DFT results

Within DFT (r2SCAN), Au₄Ag₃Pd₅(100) surface [P4̄m2] is found to have an E_surf of 1.41 J/m2. Within DFT (r2SCAN), Ta₂Sn₂Pb₄O₁₃(100) surface [Imm2] is found to have an E_surf of 0.94 J/m2. Within DFT (r2SCAN), Bi₄Ba₃O₁₂(411) surface [Im3̄m] is found to have an E_surf of 0.84 J/m2. The (11-2) surface of Cs2BeGeTe4 [Cc] was studied in r2SCAN+rVV10 (remark: may be polar), where its E_surf equals 0.32 J/m2. Ga₃OCl₅(201) surface [P1̄] was studied in r2SCAN+rVV10 (remark: perhaps lowered by a distortion), where its E_surf equals 0.12 J/m2. Within DFT (r2SCAN), the (111) surface of Zr8N7 [C2/m] is found to have an E_surf of 2.04 J/m2. Cu₃TeSe₂(011) surface [Imm2] was studied in DFT (PBEsol), where its E_surf equals 0.29 J/m2. The (001) face of (C₂H₆)(CH₄)(HCl)₂(PBrF₂) [P1] was studied in r2SCAN+rVV10, where its E_surf equals 0.07 J/m2. Within DFT (r2SCAN), the (10-11) surface of Bi3V3O11 [R-3] (remark: perhaps lowered by a distortion) is found to have an E_surf of 0.59 J/m2. Pd₇Mg₅Li₁₇Ge₇Te₄(0001) surface [R3m] was studied in r2SCAN+rVV10, where its E_surf equals 0.38 J/m2. InNa₅Se₄(101) surface [Pbca] was studied in r2SCAN+rVV10, where its E_surf equals 0.43 J/m2. Y₂SrTe₄(110) surface [P2/m] was studied in r2SCAN+rVV10, where its E_surf equals 0.57 J/m2. The (311) surface of NiIrSi [F-43m] (no spin) was studied in DFT (r2SCAN), where its E_surf equals 2.40 J/m2. La₆Sr₂₁O₂₆(210) surface [Fm3̄m] was studied in DFT (r2SCAN), where its E_surf equals 0.80 J/m2. Within r2SCAN+U, molybdenum(III) oxide(332) surface [Ia3̄] is found to have an E_surf of 1.36 J/m2. MoYBaKO₆(110) surface [F4̄3m] was studied in DFT (r2SCAN), where its E_surf equals 1.16 J/m2.